Computed values

Calculations on CrGeLaO5 [Pbam, orthorhombic] with r2SCAN+U yield an elastic constant (C11) of 245 GPa, an elastic constant (C12) of 116 GPa, an elastic constant (C13) of 140 GPa, an elastic constant (C22) of 354 GPa, an elastic constant (C23) of 116 GPa and an elastic constant (C33) of 295 GPa. With DFT-r2SCAN, we obtain for Au2GaSr5 [I4/mcm, tetragonal] an elastic constant (C11) of 45.1 GPa, an elastic constant (C12) of 24.8 GPa, an elastic constant (C13) of 21.3 GPa, an elastic constant (C33) of 40.2 GPa, an elastic constant (C44) of 12.6 GPa and an elastic constant (C66) of 17.3 GPa. With DFT-r2SCAN, we obtain for Mn2Ni9Sn [P4/mmm, tetragonal] an elastic constant (C11) of 260 GPa, an elastic constant (C12) of 147 GPa, an elastic constant (C13) of 148 GPa, an elastic constant (C33) of 253 GPa, an elastic constant (C44) of 126 GPa and an elastic constant (C66) of 130 GPa. Calculations on HfPr2S5 [Pnma, orthorhombic] with DFT-r2SCAN yield an elastic constant (C44) of 59.7 GPa, an elastic constant (C55) of 33.9 GPa and an elastic constant (C66) of 55.2 GPa. Calculations on ilmenite-type NaNbO3 [R-3, rhombohedral] with DFT-r2SCAN yield an elastic constant (C15) of 8.6 GPa. Calculations on Ag2PdF5 [C2/c] with DFT-r2SCAN yield an elastic constant (C11) of 72.5 GPa, an elastic constant (C12) of 36.6 GPa, an elastic constant (C13) of 53.0 GPa, an elastic constant (C22) of 91.6 GPa, an elastic constant (C23) of 63.8 GPa and an elastic constant (C33) of 116 GPa. Calculations on B4Fe6YZr [Pmmm, orthorhombic] with DFT-r2SCAN yield an elastic constant (C11) of 239 GPa, an elastic constant (C12) of 144 GPa, an elastic constant (C13) of 135 GPa, an elastic constant (C22) of 348 GPa, an elastic constant (C23) of 116 GPa and an elastic constant (C33) of 369 GPa. Calculations on Ba2CuAu2 [C2/m] with DFT-r2SCAN yield an elastic constant (C46) of 1.3 GPa.